With PBEsol+D3(BJ), we obtain for Tl2Ga2Se3Te (P3m1) a density of states within about 0.4 eV of the Fermi level of 0.096 states/eV per atom.